Calculated properties

Crystal; System; Theory; Remark; V–O stretching force constant for the 4 nearest O neighbors [eV/Å²]; V–O stretching force constant for the 5th to 6th nearest O atoms [eV/Å²]
magnesia; vanadium-on-Mg substitution, q = +1, 2 unpaired spins; GGA-PBEsol; sensitive to a small gap between the defect's levels; 3.6; 3.9